{"compound": "GaF3(01-12) with one added GaF3 unit", "system": "ligand transfer F* + Hhfac → hfac* + HF, which hands hfac to the added Ga atom (originally bonded to 6 F), 2.01 nm² cell", "method": "HSE06-D3(BJ)//r²SCAN+rVV10", "remark": "not checked against measurements", "energy of the most strongly bound state found (relative to the separated reactants) [eV]": -1.55}